Computed values

r²SCAN run on non-crystalline InGaZnO4, O atom (bonded to 3 Ga; 3.19 Å from the defect) at an O vacancy (charge 0; the missing O was bonded to 2 In and 1 Zn; nearest metals Zn at 1.7 Å, In at 1.8 Å, In at 2.2 Å, Zn at 2.7 Å and Zn at 3.1 Å) (remark: not checked against measurements; a learned potential made the glass; with the core hole its sign may differ) finished: initial-state O 1s binding-energy shift (relative to its element's mean in the defect-free film) = 0.38 eV, initial-state O 1s binding-energy shift (relative to the same atom without the defect) = -0.07 eV